Computed values

When Ti2V5C4N3 (01-18) [No. 166] is calculated with r2SCAN meta-GGA, the electron work function is 3.58 eV.

When YB2C2 (1 1 2) [No. 140] is calculated with r2SCAN meta-GGA, the electron work function is 3.52 eV.

We ran r2SCAN meta-GGA on Y3SiSe2 (1 3 0) [No. 71] and found that its electron work function is 2.99 eV.

We ran r2SCAN meta-GGA on Zr6In2N (3 1 1) [No. 225] and found that its electron work function is 3.65 eV.

When TaNi2B2 (1 0 3) [No. 139] is calculated with r2SCAN meta-GGA, the electron work function is 4.65 eV.

When Dy2LuPbB (1 0 1) [No. 123] is calculated with r2SCAN meta-GGA, the electron work function is 2.43 eV.

We ran r2SCAN meta-GGA on the (01-15) surface of Hf4CN3 [R-3m] and found that its electron work function is 3.10 eV.

We ran r2SCAN meta-GGA on Sc4ZrAu5 (1 1 -2) [No. 12] and found that its electron work function is 3.71 eV.

When the (116) surface of CaCu2Ga8 [I4/mmm] is calculated with r2SCAN meta-GGA, the electron work function is 4.36 eV.

We ran r2SCAN meta-GGA on CuGe2 (1 0 0) [No. 225] and found that its electron work function is 4.32 eV.

We ran r2SCAN+rVV10 on Hf2Si3 (0 1 1) [No. 59] and found that its electron work function is 4.42 eV.

We ran r2SCAN meta-GGA on Ni4SiB (2 1 0) [No. 62] (NSP calculation) and found that its electron work function is 5.05 eV.

We ran r2SCAN meta-GGA on Ta2NiAl3 (11-23) [No. 166] (NSP calculation) and found that its electron work function is 4.38 eV.

When Nb6IrSi (1 1 0) [No. 53] is calculated with r2SCAN meta-GGA, the electron work function is 3.84 eV.

When the (201) surface of Sr3BiF4 [P4/mmm] is calculated with r2SCAN meta-GGA, the electron work function is 2.46 eV.

When ZrMoN2 (2 1 2) [No. 62] is calculated with r2SCAN meta-GGA, the electron work function is 3.41 eV.

We ran DFT (PBEsol) on the (221) surface of PdIn [Pm-3m] and found that its electron work function is 4.43 eV.

When Sc3O4 (1 0 0) [No. 227] is calculated with DFT (PBEsol), the electron work function is 2.80 eV.

We ran r2SCAN meta-GGA on the (10-14) surface of ScTaC2 [R-3m] and found that its electron work function is 4.19 eV.

When Cu2SCl (0 0 1) [No. 115] is calculated with r2SCAN meta-GGA, the electron work function is 6.27 eV.

We ran r2SCAN meta-GGA on ScTaN2 (0001) [No. 194] and found that its electron work function is 3.47 eV.

When Sn4S5 (0 0 1) [No. 87] is calculated with r2SCAN meta-GGA, the electron work function is 4.71 eV.

When Mg2PtHg (3 1 1) [No. 225] is calculated with r2SCAN meta-GGA, the electron work function is 4.06 eV.

When LaIr3B2 (11-21) [No. 191] is calculated with r2SCAN meta-GGA, the electron work function is 3.92 eV.

When Ti5RhSb3 (10-10) [No. 193] is calculated with DFT (PBEsol), the electron work function is 4.24 eV.

When Sn2S3 (0001) [No. 166] is calculated with r2SCAN+rVV10, the electron work function is 5.22 eV. Experiment gives Sn2S3 (Pnma) a work function of 3.97 eV (single crystal, 300 K, XPS secondary electron cutoff).

We ran r2SCAN meta-GGA on MnCo3 (1 1 0) [No. 225] and found that its electron work function is 4.90 eV.

We ran r2SCAN meta-GGA on the (02-21) surface of Y3NiRh2 [P-3m1] (no spin) and found that its electron work function is 3.18 eV.

When the (331) surface of Li2PdAg [Fm-3m] is calculated with r2SCAN meta-GGA, the electron work function is 3.49 eV.

We ran r2SCAN meta-GGA on CoSc6N4 (1 1 0) [No. 139] and found that its electron work function is 3.07 eV.

We ran r2SCAN meta-GGA on MgSi (1 0 -2) [No. 11] and found that its electron work function is 3.06 eV.

We ran r2SCAN meta-GGA on Y2MgAu6 (1 1 6) [No. 139] and found that its electron work function is 3.55 eV.